Simulation summary

- InSbTe3 in R-3m: HSE06 hybrid DFT calculated minimum direct band gap 0.64 eV, calculated E_gap with SO coupling 0.17 eV
- ZrTa3B4 in Pmm2, (001) surface: r2SCAN meta-GGA (remark: on the Ta side of (001), with the saddle 0.65 eV below the gas) Ea(H2(g) dissociative adsorption, r2SCAN) 0 eV